First-principles data

compound & system & method & average bond distance r(Mn–Cl) [Å] & number of hydrogen bonds donated to outer-sphere water molecules & nHB accepted from outer-shell waters \\
\hline
[MnCl4]2- in aqueous media & tetrahedral, sextet & B3LYP-D4/C-PCM with 12 explicit outer waters & 2.402 & 0.00 & 8 \\